DFT results

hybrid DFT (HSE06) predicts that NaTiO(PO4) [Pna21] has a calculated VBM–CBM gap of 5.04 eV.